Simulation summary

P2S3 in P-1, no. 2 | DFT-LDA | volume: 21.1 Å³ per atom
ScAsSe3 in P21/m, no. 11 | GGA-PBEsol | calculated band gap: 0.76 eV
In2AlN3 (indium aluminum nitride) in P-3m1, no. 164, at p = 6 GPa | DD-r²SCANH | calculated band gap: 2.70 eV
Zn2Hg4Se5Te in P3m1 | r²SCAN | lowest optical phonon at the zone centre (negative if imaginary): 16.21 cm⁻¹
Pb5Se4Te in R3m, no. 160 | GGA-PBEsol (remark: without LO-TO splitting) | top optical phonon: 159 cm⁻¹
CaOF in C2/m | LMBJ (remark: doubtful) | hole mass (harmonic mean over directions): 4.726 m_e
Ta2Mo3 in R-3m | GGA-PBEsol | elastic constant C33: 355.0 GPa | elastic constant C44: 123.2 GPa | Poisson's ratio (Hill average): 0.315 | longitudinal speed of sound in a polycrystal: 5.449 km/s | transverse speed of sound in a polycrystal: 2.832 km/s | elastic Debye temperature: 373.3 K
Ba2AlTaO6 (barium aluminum tantalum oxide) in Fm-3m, no. 225 | r²SCAN | mean electron mass: 0.93 electron masses
Pb3SnS4 (lead tin sulfide) in Amm2, no. 38, (001)-plane biaxial strain: +0.8% | HSE | calculated smallest direct gap: 1.492 eV
ZrO2 (zirconium oxide) in P42/nmc, no. 137, uniaxial [001] strain of +2%, laterally clamped | r²SCAN | energy relative to the unstrained cell: 3.896 meV/atom | uniaxial stress, positive in tension: 5.336 GPa
MgS (magnesium sulfide) in P42/mnm, no. 136, (110)-plane biaxial strain: +2% | GGA-PBEsol | energy relative to the unstrained cell: 5.240 meV/atom | mean in-plane stress, positive in tension: 1.776 GPa
Cd3MgS3Te in R3m, no. 160 | GW (G0W0@r²SCAN) | calculated band gap: 2.26 eV